Computed values

* 3C-SiC (F-43m, cubic), F<sub>C</sub>, 3C polytype, charge +2, spin 1/2, about C3v symmetry, nucleus: C with 4 Si at 1.88 to 1.89 Å, 6.56 Å from the atom with the most spin, mean of 3 alike: HSE06 (remark: probably depends on the cell's size) A(¹³C) principal value (smallest in magnitude) 10.3 MHz, ¹³C hyperfine principal value A<sub>2</sub> (intermediate in magnitude) 10.3 MHz, largest-magnitude principal value of the ¹³C hyperfine tensor 10.4 MHz, core polarisation term of the ¹³C isotropic HFCC 0.28 MHz
* cubic diamond (C), H<sub>i</sub>–V<sub>C</sub> complex, charge 0, spin 3/2, about C3v symmetry, nucleus: C with 3 C at 1.49 Å, with the most spin, mean of 3 alike: HSE06 (remark: a state with opposed spins is lower; not HSE06's ground state) A(¹³C) principal value (smallest in magnitude) 39.4 MHz, ¹³C hyperfine principal value A<sub>2</sub> (intermediate in magnitude) 39.5 MHz, largest-magnitude principal value of the ¹³C hyperfine tensor 114 MHz, core polarisation term of the ¹³C isotropic HFCC -28.4 MHz